Simulation summary

At the DFT (PBEsol) level, CdCuSi (space group F-43m, No. 216) shows an elastic-constant Debye temperature TD of 254.5 K.